First-principles data

| Compound | Space group | System | Functional | Remark | Intragrain lattice thermal conductivity along a for a grain size of 100 nm [W m⁻¹ K⁻¹] | κ_L along b in a single 100 nm grain [W m⁻¹ K⁻¹] | Intragrain lattice thermal conductivity along c for a grain size of 100 nm [W m⁻¹ K⁻¹] |
|---|---|---|---|---|---|---|---|
| triclinic Cu1 O7 P2 Zn1 | P-1, #2 | T/K = 600 | r2SCAN | - | 2.5 | 2.6 | 1.5 |
| orthorhombic magnesium zinc hafnium oxide (MgZnHfO₄) | Imma, #74 | T/K = 300 | r2SCAN | - | 5.6 | 7.7 | 4.6 |
| rhombohedral As2 Ba1 Mg2 O8 | R-3, #148 | T/K = 300 | r2SCAN | - | 3.5 | 3.5 | 1.2 |
| trigonal Ba2 Cr7 Ga2 O22 Sn2 Zn2 | P-3m1, #164 | T/K = 600 | r2SCAN+U | metallic, and in good metals electrons carry most of the heat; the lattice part leaves out scattering by electrons, so may be too high | 3.1 | 3.1 | 1.3 |
| trigonal Br1 Eu2 H3 | P-3m1, #164 | T/K = 300 | r2SCAN | - | 2.5 | 2.5 | 2.1 |
| orthorhombic lithium magnesium vanadium oxide (LiMgVO₄) | Cmcm, #63 | T/K = 300 | r2SCAN | - | 6.2 | 5.7 | 6.7 |
| tetragonal zinc indium gallium sulfide (ZnInGaS₄) | I-4, #82 | T/K = 600 | r2SCAN | - | 2.4 | 2.4 | 3.2 |
| monoclinic Mn1 O12 P3 Ti1 Zn1 | Cc, #9 | T/K = 300 | r2SCAN+U | - | 1.1 | 1.3 | 0.99 |